Computed values

formula; symmetry; method; formation energy from the elements [eV/atom]
Tl5SbO5; Cmc2_1; r²SCAN; -1.04
Sc7Ir2Se2; Imm2; r²SCAN; -1.16
Ga2Zn2Mg; I4/mmm; r²SCAN; -0.06
Ag3Au2Ga; Pmm2; r²SCAN; -0.01